Computed values

crystal; case; method; remark; O 1s core-level binding energy shift relative to the O average in the defect-free film [eV]
amorphous InGaZnO4 (a-InGaZnO4); "O atom (neighbours Ga at 1.96 Å (which has 4 O), In at 2.12 Å (5 O), Zn at 2.16 Å (4 O), In at 2.23 Å (5 O); 2.07 Å from the defect) at an O vacancy holding one H (charge -1; as H on metal; the missing O was bonded to 1 In, 2 Ga and 1 Zn; nearest metals Ga at 1.8 Å, Ga at 2.1 Å, In at 2.3 Å, Zn at 2.4 Å and In at 3.7 Å)"; LAK ΔSCF on r²SCAN geometries; "not checked against measurements; a learned potential made the glass; metals trap two of the electrons, and in HSE06 such forms are almost never as stable as charge +1; without the cell's charged background, about 0.2 eV higher per unit of positive charge"; 0.58